ScAl2P3 (P-6m2), neutral Al vacancy, 24-atom cell, from the pure elements by LAK (remark: doubtful: it includes the strain energy of another functional's geometry) => formation energy 3.49 eV